Relaxed structures from a DFT study of these cases:
- a C vacancy with added 4 H near the interface of SiO2 on the polar faces of 4H-SiC
- a C vacancy near the interface of SiO2 on the polar faces of 4H-SiC

They can include metastable forms and reference structures, such as a clean host or a free molecule. Learned potentials proposed many of the starting structures, and made any amorphous part.

A periodic cell (C90H12O63Si120, charge +2), relaxed in r2SCAN:
285
Lattice="11.0972 0 0 -0.4268 11.089 0 -0.8096 0.6209 25.9901" pbc="T T T"
C 4.071 4.633 0.492
C 4.937 1.633 0.629
C 3.181 7.623 0.61
C 10.86 0.105 0.742
C 7.97 1.035 0.713
C 1.893 2.379 0.739
C 0.98 5.299 0.708
C 6.169 6.861 0.681
C 8.288 9.02 0.685
C 2.325 10.555 0.736
C 10.02 3.046 0.766
C 7.042 3.887 0.757
C 9.193 6.063 0.797
C 0.192 8.284 0.786
C 5.312 9.811 0.765
Si 2.763 5.853 1.142
Si 3.633 2.897 1.204
Si 7.045 10.315 1.237
Si 1.466 0.656 1.348
Si 6.604 2.171 1.314
Si 5.748 5.129 1.266
Si 7.863 7.317 1.33
Si 4.888 8.08 1.306
Si 1.905 8.814 1.315
Si 4.04 11.038 1.33
Si 0.611 3.576 1.354
Si 8.747 4.315 1.362
Si -0.216 6.582 1.414
Si 9.993 9.494 1.352
Si 9.644 1.358 1.465
C 3.626 2.897 3.143
C 2.759 5.844 3.109
C 1.476 0.664 3.239
C 6.607 2.148 3.213
C 0.624 3.607 3.242
C 8.745 4.357 3.242
C 5.739 5.11 3.177
C 7.885 7.315 3.222
C 4.889 8.066 3.2
C 1.913 8.802 3.215
C 10.011 9.517 3.245
C 7.047 10.304 3.17
C 4.044 11.03 3.219
C 9.615 1.381 3.308
C -0.212 6.57 3.276
Si 6.185 0.421 3.815
Si 3.191 1.174 3.813
Si 8.319 2.632 3.847
Si 5.32 3.387 3.8
Si 2.342 4.13 3.782
Si 7.447 5.591 3.831
Si 4.457 6.337 3.799
Si 1.505 7.071 3.83
Si 6.602 8.566 3.812
Si 3.615 9.296 3.828
Si 0.221 1.893 3.892
Si 10.453 4.843 3.868
Si 9.591 7.801 3.868
Si 0.628 10.023 3.856
Si 8.737 10.746 3.871
C 6.187 0.41 5.721
C 3.193 1.169 5.732
C 8.33 2.634 5.735
C 5.323 3.378 5.717
C 2.336 4.138 5.704
C 7.449 5.591 5.738
C 4.463 6.337 5.721
C 1.5 7.075 5.742
C 6.6 8.561 5.727
C 3.615 9.286 5.737
C 0.216 1.896 5.78
C 10.448 4.851 5.761
C 9.592 7.805 5.763
C 0.632 10.029 5.766
C 8.736 10.752 5.766
Si 6.629 2.14 6.283
Si 3.597 2.911 6.298
Si 5.739 5.108 6.343
Si 7.874 7.323 6.35
Si 4.047 11.002 6.305
Si 1.491 0.666 6.381
Si 9.598 1.391 6.362
Si 0.64 3.631 6.36
Si 8.737 4.362 6.354
Si 2.768 5.848 6.365
Si -0.21 6.579 6.359
Si 4.898 8.059 6.353
Si 1.914 8.797 6.374
Si 10.02 9.528 6.383
Si 7.031 10.27 6.371
C 9.596 1.391 8.249
C 6.634 2.128 8.186
C 3.592 2.906 8.224
C -0.208 6.584 8.249
C 7.868 7.326 8.239
C 4.05 11.003 8.247
C 1.495 0.674 8.293
C 0.647 3.634 8.252
C 8.733 4.352 8.251
C 5.731 5.101 8.252
C 2.764 5.841 8.282
C 4.897 8.062 8.267
C 1.923 8.805 8.284
C 10.023 9.534 8.28
C 7.03 10.275 8.286
Si 4.899 1.664 8.491
Si 10.043 3.107 8.847
Si 7 3.851 8.828
Si 9.168 6.111 8.828
Si 7.91 0.903 8.899
Si 1.894 2.408 8.917
Si 4.033 4.612 8.91
Si 1.052 5.352 8.91
Si 6.174 6.824 8.89
Si 3.198 7.566 8.915
Si 0.208 8.303 8.899
Si 8.313 9.035 8.902
Si 5.334 9.774 8.91
Si 2.346 10.532 8.906
Si -0.648 11.26 8.905
H 5.354 1.803 10.092
H 4.576 2.065 10.148
C 10.028 3.093 10.716
C 6.941 3.771 10.706
C 9.156 6.101 10.685
C 7.966 0.885 10.832
C 1.83 2.439 10.841
C 4.02 4.579 10.845
C 1.042 5.351 10.829
C 6.17 6.794 10.798
C 3.202 7.566 10.833
C 0.21 8.303 10.798
C 8.314 9.022 10.806
C 5.34 9.766 10.833
C 2.389 10.569 10.814
C -0.628 11.259 10.805
Si 8.724 4.34 11.124
Si 1.483 0.688 11.437
H 5.604 1.123 11.416
H 4.128 1.754 11.445
Si 5.755 5.057 11.426
Si -0.26 6.567 11.414
Si 7.886 7.281 11.409
Si 1.908 8.794 11.445
Si 10.028 9.536 11.415
Si 9.654 1.41 11.474
Si 0.548 3.649 11.476
Si 2.741 5.855 11.483
Si 4.912 8.019 11.493
Si 7.064 10.25 11.468
Si 6.859 2.127 11.616
Si 4.042 10.815 11.628
Si 3.369 3.03 11.682
C 8.722 4.327 12.852
C 1.488 0.684 13.289
C 5.807 5.07 13.299
C -0.29 6.541 13.315
C 7.899 7.264 13.304
C 1.883 8.806 13.315
C 10.022 9.558 13.284
C 0.548 3.637 13.433
C 2.77 5.865 13.391
C 4.92 8.047 13.432
C 7.03 10.272 13.352
C 9.598 1.449 13.459
C 6.644 2.168 13.483
C 4.03 10.97 13.476
C 3.537 2.957 13.587
Si 7.631 5.438 13.832
Si 10.189 4.809 13.877
Si 1.41 7.084 13.93
Si 9.592 7.819 13.88
Si 0.617 10.051 13.92
Si 6.194 0.402 14.042
Si 3.151 1.147 14.03
Si 0.234 1.881 14.031
Si 8.39 2.889 13.966
Si 5.344 3.425 14.03
Si 4.545 6.293 13.964
Si 6.668 8.515 13.999
Si 8.743 10.771 13.968
Si 2.197 4.233 14.135
Si 3.551 9.185 14.101
C 8.734 4.433 15.186
H 1.254 7.171 15.376
O 9.534 7.948 15.506
O 6.055 0.395 15.64
O 2.962 0.996 15.647
O 5.527 3.634 15.647
O 4.782 6.158 15.584
O 6.988 8.56 15.623
O 0.658 10.22 15.559
O 8.735 10.514 15.592
O 0.453 1.676 15.68
O 1.893 4.535 15.72
O 3.312 8.918 15.695
Si 8.484 9.005 16.178
Si 1.523 0.541 16.278
H 8.726 4.482 16.272
Si 5.165 4.919 16.58
O 2.418 6.757 17.148
Si 6.229 0.734 17.209
H 10.437 1.843 17.168
Si 2.355 5.144 17.169
Si 3.074 8.243 17.18
O 7.459 1.771 17.321
O 3.836 4.551 17.413
O 6.243 5.3 17.705
O 8.743 8.955 17.739
O 4.889 1.451 17.778
O 4.549 8.167 17.811
O 6.086 10.392 17.919
O 1.21 11.512 17.869
O 10.018 1.54 17.983
O 2.095 9.128 18.105
Si 8.602 2.16 18.407
O 1.473 4.575 18.389
O 8.707 3.784 18.513
O 8.943 6.481 18.715
Si 5.571 9.053 18.688
Si 8.383 7.981 18.983
Si 1.465 10.334 18.992
O 6.771 8.054 19.091
Si 4.553 2.207 19.183
O 2.989 2.592 19.297
Si 5.88 5.038 19.312
O 5.483 3.48 19.435
Si 8.706 5.075 19.501
Si 1.877 3.682 19.703
O 0.041 10.013 19.659
O 8.142 1.455 19.787
H 4.825 5.925 19.792
O 4.81 9.536 20.009
O 0.53 2.965 20.242
O 7.237 5.223 20.17
O 2.482 10.679 20.22
O 4.966 1.149 20.321
O 9.038 8.586 20.312
O 9.82 4.863 20.64
Si 4.04 10.757 20.711
Si 10.08 9.7 20.841
O 2.438 4.636 20.912
Si 8.657 1.172 21.291
Si -0.52 3.598 21.32
O 9.248 10.999 21.322
O 9.496 2.488 21.742
O 1.055 6.705 21.75
O -0.222 9.043 22.09
O 7.343 0.925 22.219
Si 1.645 5.256 22.191
O 4.514 10.654 22.255
O 0.4 4.231 22.519
Si 0.198 7.646 22.753
Si 5.623 11.517 23.08
O 9.967 6.804 23.191
O 2.526 5.532 23.521
O 5.229 1.573 23.837
O 1.142 7.918 24.049
O 8.833 4.465 24.087
O 4.102 3.702 24.206
O 9.781 2.033 24.305
O 5.094 5.983 24.301
O 3.946 8.176 24.254
O 6.691 8.241 24.259
O 2.403 10.115 24.318
O 8.717 10.372 24.315
O 6.166 10.652 24.321
O 0.007 11.228 24.314
O 2.621 1.585 24.351
Si 9.595 5.88 24.453
Si 3.686 5.18 24.592
Si 4.072 2.208 24.731
Si 2.452 8.558 24.745
Si 5.334 7.51 24.796
Si 7.329 9.663 24.817
Si 1.506 11.314 24.877
Si 9.641 11.622 24.862
Si 8.806 3.122 25.022
O 7.457 2.136 25.309
O -0.089 5.658 25.273
O 8.562 6.772 25.343
H 1.001 3.012 25.633
H 6.264 4.5 25.651
H -0.638 8.856 25.68
H 4.469 10.439 25.662

A periodic cell (C90H12O63Si120), relaxed in r2SCAN:
285
Lattice="11.0972 0 0 -0.4268 11.089 0 -0.8096 0.6209 25.9901" pbc="T T T"
C 4.068 4.633 0.49
C 4.935 1.632 0.628
C 3.177 7.622 0.609
C 10.856 0.106 0.743
C 7.967 1.036 0.715
C 1.891 2.378 0.737
C 0.977 5.298 0.71
C 6.166 6.86 0.68
C 8.284 9.021 0.684
C 2.323 10.556 0.736
C 10.018 3.047 0.765
C 7.039 3.886 0.755
C 9.189 6.063 0.797
C 0.188 8.284 0.783
C 5.31 9.811 0.763
Si 3.63 2.896 1.214
Si 2.76 5.852 1.151
Si 7.041 10.315 1.249
Si 6.602 2.171 1.324
Si 5.746 5.128 1.274
Si 7.86 7.317 1.336
Si 4.885 8.081 1.313
Si 1.9 8.814 1.321
Si 4.039 11.038 1.339
Si 1.464 0.657 1.357
Si 0.609 3.575 1.362
Si 8.743 4.315 1.369
Si -0.22 6.581 1.418
Si 9.989 9.494 1.36
Si 9.64 1.359 1.473
C 3.624 2.897 3.14
C 2.756 5.843 3.105
C 1.474 0.664 3.237
C 6.603 2.148 3.211
C 0.622 3.605 3.24
C 8.742 4.356 3.241
C 5.736 5.11 3.174
C 7.882 7.315 3.22
C 4.887 8.066 3.197
C 1.909 8.801 3.21
C 10.007 9.517 3.243
C 7.043 10.306 3.17
C 4.041 11.03 3.217
C 9.611 1.382 3.308
C -0.216 6.569 3.272
Si 6.18 0.423 3.833
Si 3.189 1.174 3.829
Si 5.317 3.385 3.814
Si 2.342 4.127 3.793
Si 7.444 5.591 3.84
Si 4.455 6.336 3.806
Si 1.502 7.069 3.834
Si 6.598 8.567 3.822
Si 3.612 9.297 3.837
Si 0.218 1.892 3.902
Si 8.312 2.631 3.862
Si 10.451 4.841 3.875
Si 9.588 7.801 3.875
Si 0.625 10.023 3.864
Si 8.733 10.747 3.882
C 6.18 0.412 5.724
C 3.19 1.169 5.729
C 8.319 2.633 5.737
C 5.321 3.379 5.713
C 2.34 4.133 5.699
C 7.448 5.593 5.735
C 4.461 6.337 5.715
C 1.498 7.072 5.733
C 6.597 8.562 5.725
C 3.611 9.287 5.727
C 0.211 1.895 5.78
C 10.449 4.849 5.755
C 9.59 7.806 5.76
C 0.629 10.028 5.762
C 8.731 10.753 5.766
Si 6.613 2.14 6.323
Si 3.606 2.904 6.331
Si 4.041 11.004 6.337
Si 1.492 0.667 6.393
Si 9.59 1.394 6.375
Si 0.645 3.629 6.368
Si 8.736 4.36 6.362
Si 5.736 5.105 6.352
Si 2.767 5.843 6.368
Si -0.211 6.577 6.363
Si 7.871 7.325 6.357
Si 4.891 8.06 6.36
Si 1.913 8.794 6.377
Si 10.018 9.531 6.391
Si 7.022 10.276 6.386
C 6.619 2.133 8.193
C 3.601 2.906 8.215
C 0.653 3.63 8.25
C 8.738 4.356 8.242
C 5.733 5.104 8.244
C -0.208 6.583 8.242
C 7.868 7.331 8.236
C 4.037 10.994 8.221
C 1.494 0.672 8.29
C 9.588 1.393 8.251
C 2.764 5.84 8.27
C 4.892 8.06 8.259
C 1.915 8.796 8.271
C 10.019 9.537 8.278
C 7.019 10.282 8.285
Si 4.892 1.654 8.695
Si 10.048 3.109 8.849
Si 7.002 3.849 8.838
Si 9.168 6.112 8.829
Si 7.883 0.923 8.913
Si 1.924 2.408 8.919
Si 4.034 4.604 8.914
Si 1.058 5.348 8.908
Si 6.169 6.826 8.891
Si 3.193 7.563 8.914
Si 0.205 8.302 8.9
Si 8.303 9.047 8.904
Si 5.311 9.783 8.918
Si 2.347 10.521 8.911
Si -0.651 11.268 8.908
H 4.883 1.681 10.143
C 10.059 3.099 10.714
C 7.001 3.831 10.696
C 9.166 6.117 10.681
C 7.908 0.929 10.831
C 1.913 2.429 10.833
C 4.023 4.617 10.828
C 1.051 5.35 10.821
C 6.171 6.816 10.792
C 3.194 7.566 10.825
C 0.197 8.296 10.793
C 8.302 9.045 10.802
C 5.309 9.766 10.829
C 2.344 10.51 10.805
C -0.646 11.275 10.804
Si 8.742 4.353 11.121
Si 1.496 0.68 11.416
Si 5.771 5.077 11.401
Si -0.255 6.566 11.404
Si 7.886 7.297 11.397
Si 1.899 8.793 11.428
Si 10.022 9.546 11.404
Si 7.026 10.281 11.446
H 5.605 0.977 11.524
Si 9.613 1.427 11.46
Si 0.606 3.632 11.463
Si 2.759 5.851 11.465
Si 4.904 8.043 11.472
H 3.944 1.379 11.565
Si 6.699 2.179 11.596
H 5.123 2.615 11.569
Si 3.55 2.964 11.648
Si 4.014 10.917 11.615
C 8.745 4.331 12.85
C 1.5 0.68 13.28
C 5.82 5.068 13.292
C -0.279 6.54 13.308
C 7.907 7.27 13.295
C 1.884 8.795 13.309
C 10.025 9.561 13.276
C 7.027 10.277 13.34
C 9.605 1.452 13.445
C 0.571 3.631 13.423
C 2.781 5.859 13.378
C 4.922 8.043 13.422
C 6.676 2.177 13.515
C 4.023 10.934 13.514
C 3.565 2.95 13.589
Si 7.647 5.438 13.819
Si 10.208 4.804 13.867
Si 4.554 6.29 13.944
Si 1.423 7.076 13.915
Si 9.601 7.818 13.863
Si 0.627 10.047 13.901
Si 8.739 10.778 13.944
Si 6.187 0.409 14.028
Si 3.172 1.142 14.021
Si 0.242 1.876 14.005
Si 8.395 2.887 13.953
Si 5.366 3.416 14.033
Si 6.665 8.521 13.975
Si 2.231 4.212 14.105
Si 3.557 9.189 14.089
C 8.761 4.434 15.18
H 1.264 7.149 15.363
O 9.539 7.95 15.496
O 6.073 0.376 15.643
O 4.77 6.164 15.579
O 6.987 8.562 15.611
O 0.666 10.213 15.551
O 8.736 10.518 15.579
O 2.954 1.016 15.65
O 0.433 1.664 15.67
O 5.544 3.648 15.66
O 1.925 4.522 15.706
O 3.308 8.895 15.694
Si 8.483 9.008 16.148
Si 1.52 0.542 16.253
H 8.755 4.494 16.265
Si 5.168 4.932 16.569
H 10.404 1.784 17.107
Si 2.366 5.134 17.147
Si 6.225 0.734 17.193
O 2.412 6.748 17.17
Si 3.07 8.232 17.164
O 7.45 1.776 17.334
O 3.851 4.563 17.431
O 6.24 5.32 17.709
O 8.734 8.956 17.72
O 4.887 1.457 17.771
O 4.54 8.165 17.821
O 6.076 10.404 17.94
O 1.201 11.507 17.855
O 10.021 1.556 17.966
O 2.097 9.119 18.108
Si 8.604 2.162 18.396
O 1.477 4.562 18.37
O 8.703 3.785 18.528
O 8.938 6.486 18.72
Si 5.563 9.056 18.684
Si 8.378 7.991 18.963
Si 1.468 10.336 18.97
O 6.768 8.062 19.095
Si 4.555 2.211 19.171
O 2.99 2.587 19.307
Si 5.871 5.046 19.304
O 5.48 3.486 19.441
Si 8.694 5.08 19.503
Si 1.876 3.683 19.686
O 0.049 10.019 19.661
O 8.161 1.456 19.785
H 4.819 5.928 19.801
O 4.809 9.529 20.019
O 0.526 2.974 20.236
O 7.226 5.23 20.173
O 2.484 10.689 20.205
O 4.974 1.152 20.31
O 9.038 8.596 20.295
O 9.807 4.869 20.648
Si 4.04 10.762 20.699
Si 10.083 9.701 20.832
O 2.433 4.639 20.901
Si 8.663 1.173 21.288
Si -0.523 3.604 21.314
O 9.252 10.998 21.327
O 9.502 2.488 21.744
O 1.052 6.704 21.747
O -0.229 9.036 22.084
O 7.343 0.929 22.213
Si 1.646 5.255 22.184
O 4.508 10.668 22.248
O 0.401 4.231 22.514
Si 0.195 7.642 22.753
Si 5.621 11.524 23.074
O 9.964 6.8 23.19
O 2.529 5.53 23.512
O 5.23 1.581 23.833
O 1.143 7.915 24.043
O 8.835 4.46 24.084
O 4.095 3.702 24.203
O 2.624 1.579 24.346
O 9.78 2.033 24.306
O 5.088 5.986 24.296
O 3.942 8.177 24.252
O 6.683 8.246 24.257
O 2.394 10.112 24.316
O 8.712 10.375 24.315
O 6.163 10.653 24.31
O 0.004 11.231 24.313
Si 9.592 5.877 24.456
Si 3.682 5.18 24.597
Si 4.072 2.208 24.737
Si 5.329 7.511 24.802
Si 2.448 8.557 24.751
Si 7.323 9.667 24.822
Si 1.504 11.314 24.884
Si 9.639 11.623 24.87
Si 8.806 3.121 25.029
O 7.457 2.135 25.306
O -0.091 5.664 25.27
O 8.551 6.765 25.338
H 0.998 3.011 25.632
H 6.262 4.498 25.651
H -0.644 8.858 25.678
H 4.468 10.441 25.661

A periodic cell (C90H12O63Si120), relaxed in r2SCAN:
285
Lattice="11.0972 0 0 -0.4268 11.089 0 -0.8096 0.6209 25.9901" pbc="T T T"
C 4.065 4.634 0.491
C 4.933 1.633 0.629
C 3.175 7.623 0.61
C 10.854 0.106 0.744
C 7.964 1.037 0.716
C 1.888 2.38 0.738
C 0.974 5.299 0.71
C 6.163 6.861 0.681
C 8.281 9.022 0.685
C 2.32 10.557 0.737
C 10.015 3.048 0.766
C 7.036 3.887 0.756
C 9.186 6.064 0.797
C 0.185 8.285 0.784
C 5.307 9.812 0.764
Si 3.627 2.897 1.215
Si 2.757 5.853 1.152
Si 7.038 10.316 1.25
Si 6.599 2.172 1.324
Si 5.743 5.129 1.275
Si 7.857 7.318 1.337
Si 4.882 8.081 1.314
Si 1.897 8.815 1.322
Si 4.036 11.039 1.339
Si 1.461 0.658 1.357
Si 0.607 3.576 1.363
Si 8.741 4.315 1.37
Si -0.222 6.582 1.418
Si 9.986 9.495 1.361
Si 9.637 1.36 1.474
C 3.622 2.898 3.141
C 2.754 5.844 3.106
C 1.471 0.665 3.238
C 6.601 2.149 3.212
C 0.619 3.606 3.241
C 8.74 4.357 3.242
C 5.734 5.111 3.175
C 7.879 7.316 3.22
C 4.884 8.067 3.197
C 1.906 8.802 3.211
C 10.004 9.518 3.244
C 7.04 10.307 3.171
C 4.038 11.031 3.218
C 9.609 1.383 3.309
C -0.219 6.57 3.273
Si 6.177 0.424 3.833
Si 3.186 1.175 3.829
Si 5.315 3.386 3.815
Si 2.339 4.128 3.794
Si 7.442 5.592 3.84
Si 4.453 6.337 3.807
Si 1.499 7.071 3.835
Si 6.596 8.568 3.822
Si 3.609 9.297 3.838
Si 0.215 1.893 3.903
Si 8.309 2.632 3.862
Si 10.448 4.843 3.875
Si 9.585 7.802 3.876
Si 0.623 10.024 3.864
Si 8.73 10.748 3.883
C 6.177 0.413 5.724
C 3.187 1.17 5.73
C 8.317 2.634 5.738
C 5.319 3.381 5.714
C 2.337 4.134 5.7
C 7.445 5.594 5.735
C 4.458 6.338 5.716
C 1.495 7.073 5.734
C 6.594 8.563 5.726
C 3.609 9.288 5.728
C 0.208 1.896 5.78
C 10.446 4.85 5.756
C 9.588 7.807 5.761
C 0.626 10.029 5.762
C 8.729 10.754 5.767
Si 6.611 2.141 6.324
Si 3.603 2.905 6.332
Si 4.038 11.005 6.338
Si 1.489 0.668 6.393
Si 9.587 1.395 6.376
Si 0.642 3.63 6.369
Si 8.733 4.361 6.362
Si 5.734 5.106 6.353
Si 2.764 5.844 6.369
Si -0.214 6.578 6.364
Si 7.868 7.326 6.358
Si 4.888 8.061 6.36
Si 1.91 8.795 6.378
Si 10.015 9.532 6.392
Si 7.019 10.277 6.386
C 6.616 2.135 8.194
C 3.599 2.907 8.216
C 8.736 4.357 8.242
C 5.73 5.105 8.245
C -0.211 6.584 8.243
C 7.865 7.332 8.237
C 4.035 10.995 8.222
C 1.491 0.673 8.29
C 9.585 1.394 8.252
C 0.65 3.631 8.251
C 2.761 5.841 8.271
C 4.889 8.061 8.26
C 1.912 8.797 8.271
C 10.016 9.539 8.279
C 7.017 10.283 8.286
Si 4.89 1.655 8.695
Si 7 3.85 8.838
Si 9.165 6.113 8.829
Si 7.88 0.924 8.914
Si 1.921 2.409 8.92
Si 10.046 3.11 8.85
Si 4.032 4.605 8.915
Si 1.055 5.35 8.909
Si 6.166 6.827 8.891
Si 3.191 7.564 8.915
Si 0.202 8.303 8.9
Si 8.3 9.048 8.905
Si 5.308 9.784 8.918
Si 2.344 10.522 8.912
Si -0.654 11.27 8.909
H 4.881 1.68 10.144
C 10.057 3.101 10.715
C 6.998 3.832 10.697
C 9.163 6.118 10.682
C 7.905 0.931 10.831
C 1.91 2.431 10.834
C 4.02 4.619 10.829
C 1.048 5.351 10.822
C 6.169 6.817 10.793
C 3.191 7.568 10.825
C 0.195 8.297 10.793
C 8.299 9.046 10.802
C 5.306 9.767 10.829
C 2.341 10.511 10.806
C -0.648 11.277 10.804
Si 8.739 4.354 11.121
Si 1.493 0.681 11.417
Si 5.769 5.078 11.402
Si -0.258 6.567 11.405
Si 7.883 7.298 11.398
Si 1.897 8.794 11.429
Si 10.019 9.547 11.405
Si 7.023 10.282 11.447
H 5.602 0.977 11.524
Si 9.611 1.429 11.461
Si 0.603 3.634 11.463
Si 2.756 5.852 11.466
Si 4.902 8.045 11.473
H 3.941 1.381 11.566
Si 6.696 2.18 11.597
H 5.12 2.616 11.569
Si 3.547 2.965 11.648
Si 4.011 10.918 11.616
C 8.742 4.332 12.85
C 1.497 0.682 13.281
C 5.817 5.07 13.293
C -0.282 6.541 13.309
C 7.904 7.271 13.296
C 1.881 8.796 13.31
C 10.022 9.562 13.276
C 7.025 10.279 13.341
C 9.602 1.453 13.446
C 0.568 3.633 13.423
C 2.778 5.86 13.379
C 4.919 8.044 13.423
C 6.673 2.179 13.516
C 4.02 10.936 13.515
C 3.562 2.952 13.589
Si 7.645 5.439 13.82
Si 10.205 4.805 13.867
Si 4.551 6.292 13.944
Si 1.42 7.078 13.916
Si 9.598 7.82 13.863
Si 0.624 10.049 13.902
Si 8.737 10.779 13.945
Si 6.184 0.41 14.029
Si 3.169 1.143 14.022
Si 0.239 1.877 14.006
Si 8.392 2.888 13.953
Si 5.363 3.417 14.033
Si 6.662 8.523 13.976
Si 2.228 4.214 14.106
Si 3.554 9.191 14.089
C 8.759 4.436 15.18
H 1.26 7.15 15.364
O 9.536 7.952 15.496
O 6.071 0.377 15.644
O 4.767 6.166 15.58
O 6.984 8.563 15.611
O 0.663 10.215 15.552
O 8.733 10.52 15.579
O 2.952 1.017 15.651
O 0.43 1.665 15.67
O 5.541 3.65 15.66
O 1.923 4.523 15.708
O 3.306 8.897 15.694
Si 8.48 9.009 16.149
Si 1.517 0.544 16.254
H 8.753 4.497 16.265
Si 5.166 4.934 16.569
H 10.398 1.782 17.106
Si 2.364 5.136 17.148
Si 6.221 0.735 17.194
O 2.409 6.75 17.17
Si 3.067 8.234 17.165
O 7.445 1.778 17.335
O 3.849 4.566 17.432
O 6.239 5.322 17.709
O 8.73 8.957 17.72
O 4.882 1.456 17.771
O 4.537 8.166 17.822
O 6.073 10.405 17.941
O 1.198 11.509 17.855
O 10.017 1.556 17.967
O 2.095 9.121 18.108
Si 8.6 2.163 18.398
O 1.475 4.565 18.372
O 8.699 3.786 18.53
O 8.935 6.488 18.721
Si 5.56 9.057 18.686
Si 8.375 7.992 18.964
Si 1.465 10.338 18.971
O 6.765 8.063 19.096
Si 4.553 2.212 19.171
O 2.988 2.589 19.308
Si 5.868 5.047 19.303
O 5.479 3.487 19.438
Si 8.691 5.082 19.504
Si 1.874 3.685 19.687
O 0.047 10.021 19.662
O 8.157 1.457 19.786
H 4.816 5.928 19.8
O 4.806 9.531 20.02
O 0.524 2.976 20.237
O 7.223 5.231 20.174
O 2.481 10.692 20.205
O 4.972 1.154 20.311
O 9.036 8.598 20.295
O 9.805 4.87 20.649
Si 4.038 10.765 20.7
Si 10.08 9.703 20.833
O 2.431 4.64 20.904
Si 8.66 1.174 21.289
Si -0.526 3.605 21.315
O 9.25 11 21.329
O 9.499 2.49 21.745
O 1.049 6.705 21.748
O -0.232 9.038 22.085
O 7.341 0.931 22.214
Si 1.643 5.256 22.186
O 4.504 10.671 22.249
O 0.397 4.233 22.515
Si 0.192 7.643 22.753
Si 5.618 11.526 23.076
O 9.962 6.801 23.191
O 2.525 5.532 23.515
O 5.228 1.583 23.836
O 1.14 7.917 24.044
O 8.832 4.461 24.085
O 4.09 3.703 24.203
O 2.622 1.579 24.347
O 9.777 2.034 24.307
O 5.085 5.986 24.297
O 3.939 8.178 24.253
O 6.68 8.247 24.258
O 2.391 10.112 24.316
O 8.709 10.376 24.316
O 6.161 10.654 24.31
O 0.002 11.232 24.314
Si 9.59 5.878 24.457
Si 3.679 5.181 24.598
Si 4.069 2.209 24.738
Si 5.326 7.511 24.803
Si 2.445 8.558 24.752
Si 7.32 9.668 24.823
Si 1.501 11.315 24.884
Si 9.636 11.624 24.87
Si 8.803 3.122 25.029
O 7.454 2.136 25.307
O -0.093 5.664 25.27
O 8.549 6.767 25.339
H 0.996 3.012 25.633
H 6.259 4.498 25.651
H -0.647 8.859 25.679
H 4.465 10.442 25.661
